4H-SiC in P63mc, Si_i, 4H polytype, charge +4; r2SCAN (remark: such values missed their lab check); ΔEB(C 1s) relative to the perfect crystal (initial state, mean of 4 atoms 1.8 Å from the defect centre): 3.15 eV; ΔEB(C 1s) relative to the perfect crystal (initial state, mean of 5 atoms 3.6 Å from the defect centre): 1.53 eV
cubic diamond (C), V_C-O_C complex, charge +2; r2SCAN (remark: such values missed their lab check); ΔEB(C 1s) relative to the perfect crystal (initial state, mean of 3 atoms 2.0 Å from the defect centre): 3.30 eV; initial-state ΔEB(C 1s) w.r.t. perfect crystal (avg. of 2 atoms at r = 2.1 Å from defect center, lower-valued of 2 site types at this r): 1.81 eV; initial-state ΔEB(C 1s) w.r.t. perfect crystal (one atom at r = 2.1 Å from defect center, higher-valued of 2 site types at this r): 1.89 eV; initial-state ΔEB(C 1s) w.r.t. perfect crystal (avg. of 6 atoms at r = 2.6 Å from defect center, lower-valued of 2 site types at this r): 1.59 eV; initial-state C 1s core-level binding energy shift relative to the pristine crystal, averaged over 2 atoms at 2.6 Å from the defect center (higher value of 2 inequivalent site types at that distance): 1.65 eV; ΔEB(C 1s) relative to the perfect crystal (initial state, mean of 3 atoms 3.1 Å from the defect centre): 1.41 eV